DFT results

Within DFT (r2SCAN), tetragonal Al2CTe (I-42d) is found to have a nearest neighbours (Al–C) of 1.99 Å and a nearest neighbours (Al–Te) of 2.72 Å. Ge3TeSe2 (P3m1) was studied in r2SCAN+rVV10, where its nearest neighbours (Ge–Se) equals 2.65 Å and its nearest neighbours (Ge–Te) equals 2.78 Å.